Computed values

polar orthorhombic (Pca21) ZrO2, clamped to the polar phase's (111) plane at -1% biaxial strain, in its own lowest orientation by r2SCAN+rVV10 => mean Bader charge of Zr 2.69 e, mean Bader charge of O -1.34 e